DFT results

Formula & Space group & System & expt. & Method & Remark & Result \\
\hline
hexagonal graphite (carbon) & - & neutral vacancy (site 2 of 2), 36-atom cell & - & SCC-DFTB+LJ (tight binding) & doubtful: the moment doesn't fit the electron count, so bands are partly filled on this k-mesh & net μ$_{spin}$ per cell 1.634 Bohr magnetons; maximum site-projected spin moment 0.389 Bohr magnetons \\
CdI2-type platinum dioxide & - & two-dimensional (2D) nanosheet, 2 layers & - & LDA & - & CBM effective mass 1.08 mₑ \\
ordered Hf$_{0.5}$Zr$_{0.5}$SeTe & #156 & substitutional As on the Se site (next to 3 Hf), 1 in 8 & - & PET-OMat-S (machine-learned potential) & doubtful: it includes the strain energy of another functional's geometry & substitutional energy 1.58 eV \\
magnesium orthosilicate (Mg$_2$SiO$_4$) & #164 & substitutional Na on the Mg site (site 1 of 2), 25% Na & undoped Mg2SiO4 (forsterite, Pnma): band gap = 8.7 eV (300 K, normal-incidence specular reflectance) & PBEsol & - & calculated largest eigenvalue gap in the neighborhood of the Fermi level 4.710 eV; calculated HOMO-LUMO energy gap ΔE$_{HL}$ 0.000 eV \\
(100) Ag$_2$SnTe$_3$ surface & #44 & 6.8 Å film & - & LDA & doubtful: it includes the strain energy of another functional's geometry & γ$_{surf}$ 0.38 J/m² \\
MgCdZnO$_3$ & #8 & neutral antisite Mg on the Zn sublattice, under +1% of biaxial strain in the (11-20) plane, 24-atom cell & - & PBE0@PBE & - & calculated largest eigenvalue gap in the neighborhood of the Fermi level 3.470 eV; calculated HOMO-LUMO energy gap ΔE$_{HL}$ 3.470 eV \\
LaBN$_2$ & #2 & substitutional C on the N site (site 5 of 6), 1 in 12 & - & PBE0@PBE & doubtful & calculated largest eigenvalue gap in the neighborhood of the Fermi level 2.322 eV \\
In$_2$GaSb$_3$ & #156 & - & - & PBE & - & a 4.586 Å; c 22.44 Å \\
ScAlO3 & R3c & (11-20) surface, 7.7 Å film & - & PBEsol & - & CBM depth below vacuum 2.95 eV \\
ordered In$_{0.5}$Al$_{0.25}$Ga$_{0.25}$S$_{0.25}$Se$_{0.75}$ & #156 & substitutional Ge on the Al site, 1 in 4 & - & r2SCAN+rVV10 & doubtful: it includes the strain energy of another functional's geometry & substitutional energy 2.13 eV \\
NaCrSe2 & R-3m & Mg substituting for Na, 1 in 7 & - & PBE & - & net μ$_{spin}$ per cell 22 Bohr magnetons; maximum site-projected spin moment 3.163 Bohr magnetons \\
ordered Sn$_{0.5}$Si$_{0.5}$C & #115 & neutral vacant Si site, 32-atom cell, from the pure elements & - & PBE & - & ΔE$_f$ 7.34 eV \\
K3TaNb2O9 & Amm2 & - & - & MACE-MPA-0+D3(BJ) (machine-learned potential) & - & heat of formation -2.73 eV atom⁻¹ \\
Ge2InSbTe5 & P3m1 & - & - & rVV10 & - & a 4.315 Å; c 17.59 Å \\
PtPdS$_4$ & #10 & two-dimensional (2D) nanosheet, 1 layer & - & PBE+D3(BJ) & - & heat of formation -0.25 eV atom⁻¹ \\
Zr$_3$TaC$_4$ & #221 & - & - & RPBE & - & D(E) averaged from about 0.4 eV below to about 0.4 eV above E$_F$ 0.213 states/eV per atom \\
beta-Y2Si2O7 & C2/m & (110) surface, 5.4 Å film & - & PBEsol & - & CBM depth below vacuum 2.40 eV \\
PdNi & #166 & substitutional Al on the Ni site, 12.5% Al & - & PBE & - & D(E) averaged from about 0.4 eV below to about 0.4 eV above E$_F$ 1.234 states/eV per atom; spin polarization P close to the Fermi level -51.34 %; net μ$_{spin}$ per cell 5.67 Bohr magnetons; maximum site-projected spin moment 0.760 Bohr magnetons \\
Sc2InAl3Mg3O12 & Cm & - & - & HSE06 & - & calculated band-gap energy 5.38 eV \\
ScTiFe$_2$O$_6$ & #146 & - & - & r2SCAN & not the ground state; doubtful & D(E) averaged from about 0.4 eV below to about 0.4 eV above E$_F$ 0.288 states/eV per atom; spin polarization P close to the Fermi level -100 % \\
Nb$_2$CrB$_2$ & #127 & neutral N at an interstitial site, 30-atom cell, from the pure elements & - & PBE & - & ΔE$_f$ -0.50 eV \\
SrCd$_2$Sb$_2$ & #164 & - & - & PBEsol & doubtful: it includes the strain energy of another functional's geometry & heat of formation -0.50 eV atom⁻¹ \\
InAlN2 & R3m & O substituting for N (next to 1 Al and 3 In), 1 in 14 & - & SevenNet-l3i5 (machine-learned potential) & - & substitutional energy -2.77 eV \\
(010) ordered AlP$_{0.2}$As$_{0.6}$Sb$_{0.2}$ surface & #8 & 6.1 Å film & - & r2SCAN & - & CBM depth below vacuum 4.99 eV \\
(010) VPtNi surface & #44 & 3.7 Å film & - & PBE & - & vacuum work function 4.64 eV \\
MgCdZn2S4 & P3m1 & - & - & PET-MAD-S 1.6 (machine-learned potential) & - & incompressibility 65 GPa \\
molybdenum phosphide (MoP) & #156 & neutral antisite Mo on the P sublattice, under +2.4% of biaxial strain in the (0001) plane, 36-atom cell, P-rich & - & PBEsol & - & ΔE$_f$ 6.04 eV \\
(10$\bar{1}$0) In$_3$AsSb$_2$ surface & #164 & 14.2 Å film & - & r2SCAN & - & vacuum work function 4.58 eV \\
Ti$_8$C$_5$ & #166 & neutral vacant Ti site (3-fold site), 26-atom cell, Ti-rich & - & PBE & doubtful: it includes the strain energy of another functional's geometry & ΔE$_f$ 4.62 eV \\
GeIBr & - & sheet & - & r2SCAN & - & CBM depth below vacuum 3.83 eV \\
ordered Sc$_{0.6}$In$_{0.4}$N & #12 & - & - & PBEsol & - & shortest interatomic distance 2.209 Å \\
LaLuO3 & P3m1 & - & - & PBE & - & atomic volume 14.9 Å³/atom \\